Simulation summary

The (100) surface of SrSnP (P4/nmm) (8.6 Å film) was studied in PBEsol, where its γ_surf equals 0.77 J m-2. HfZrCN (P3m1) was studied in PET-MAD-S 1.6 (machine-learned potential), where its frequency of the lowest Γ-point optical mode (negative values denote imaginary frequencies) equals 151.6 1/cm. zinc-blende BeTe was studied in SevenNet-l3i5 (machine-learned potential), where its formation energy per atom equals -0.39 eV atom⁻¹. The point defect Al_Ge (site 3 of 3) in a sheet of GeAs (Al doping level: 8.33%) was studied in rev-vdW-DF2, where its vacuum work function equals 5.27 eV. Within SevenNet-l3i5 (machine-learned potential), PbZnPF (P4/nmm) is found to have a Voigt–Reuss–Hill shear modulus of 13.10 GPa, a VRH Young's modulus of 36.92 GPa, a single-crystal elastic constant C11 of 112.9 GPa, a single-crystal elastic constant C12 of 44.54 GPa, a single-crystal elastic constant C13 of 50.32 GPa and a single-crystal elastic constant C33 of 93.14 GPa. The (100) face of CaN2 (I4/mmm) (slab thickness = 8.9 Å) was studied in PBEsol, where its γ_surf equals 0.67 J m-2. The (11-20) face of ordered Ga0.8Al0.2As (Cm) (slab thickness = 8.1 Å) was studied in MS2 (remark: doubtful: it includes the strain energy of another functional's geometry), where its γ_surf equals 0.73 J m-2. The point defect v_W^0 (site 1 of 2) in ordered W0.75Mo0.25Si2 (Pmmm) (24-atom simulation cell, with respect to the elemental phases) was studied in PET-OMAD-S (machine-learned potential), where its defect formation energy equals 3.45 eV. Within HSE06, the (11-20) face of PbSnSSe (R3m) (slab thickness = 8.5 Å) is found to have an ionization potential of 4.88 eV. TaNbP2 (Imm2) was studied in PET-MAD-S 1.6 (machine-learned potential), where its Voigt–Reuss–Hill shear modulus equals 97.80 GPa, its VRH Young's modulus equals 246.2 GPa, its Hill-averaged Poisson ratio equals 0.259, its polycrystalline P-wave velocity equals 5.846 km/s, its polycrystalline transverse sound velocity equals 3.335 km/s and its elastic Debye temperature θD equals 439.3 K. The (010) face of WIrO4 (Cmmm) (slab thickness = 6.8 Å) was studied in WC (remark: doubtful: it includes the strain energy of another functional's geometry), where its γ_surf equals 1.31 J m-2. Within r2SCAN, the (11-20) face of Re3N (P-6m2) (slab thickness = 5.6 Å) is found to have a vacuum work function of 4.64 eV. Ba2CaPbO (P4/mmm) was studied in SevenNet-l3i5 (machine-learned potential), where its bulk modulus K equals 36 GPa. Within PBEsol, the point defect Ni_Au in LaAuO2 (R-3m) (Ni doping level: 25%) is found to have a calculated largest eigenvalue gap in the neighborhood of the Fermi level of 0.609 eV and a calculated E_LUMO − E_HOMO of 0.000 eV. Within PBE, the (10-11) face of Fe2Ni (P-3m1) (slab thickness = 7.9 Å) is found to have a DOS within ~0.2 eV of EF of 1.090 states/eV per atom, a degree of spin polarisation around EF of -69.23 % and a largest local spin magnetic moment μ_spin of 2.840 Bohr magnetons. ordered Sn0.375Ge0.625 (R3) was studied in SCAN (remark: doubtful: it includes the strain energy of another functional's geometry), where its formation energy per atom equals 0.20 eV atom⁻¹. The (11-20) face of HgAs2O6 (P-31m) (slab thickness = 9.9 Å) was studied in PBE, where its γ_surf equals 0.41 J m-2. Within PBE+D3(BJ), Bi substituting for Sn (next to 6 S) in ZrSnS3Te (P3m1) (1 in 6) is found to have a unit-cell parameter a of 3.743 angstrom, a c of 23.98 angstrom, an average distance from the impurity site to the 6 nearest atoms of 2.778 angstrom and a relative change in mean atomic volume of 0.633 %. Within r2SCAN, the point defect As_S (next to 1 Pt and 2 Sn) in a sheet of SnPt2S6 (site fraction 1/18) (remark: doubtful) is found to have an ionization potential of 6.07 eV. The (010) surface of HfZrO4 (Pmmn) (7.2 Å film) was studied in PBE, where its EA equals 2.44 eV. A free-standing 2D crystal of GeS2 was studied in LAK, where its calculated largest eigenvalue gap in the neighborhood of the Fermi level equals 2.125 eV and its calculated E_LUMO − E_HOMO equals 2.125 eV. The point defect Y_Al^0 (14-fold site) in YCu4Al8 (Immm) (26-atom simulation cell, with respect to the elemental phases) was studied in PBEsol, where its defect formation energy equals 0.87 eV. A sheet of BiSbSeTe2 (C2/m) (2 layers) was studied in PBE+D3(BJ), where its ionization potential equals 4.91 eV. The point defect I_Se in Se (Pbam) (I doping level: 3.12%) was studied in PBEsol, where its unit-cell parameter a equals 4.190 angstrom, its unit-cell edge length b equals 8.294 angstrom, its c equals 2.720 angstrom, its average distance from the impurity site to the 6 nearest atoms equals 3.057 angstrom and its relative change in mean atomic volume equals 5.947 %.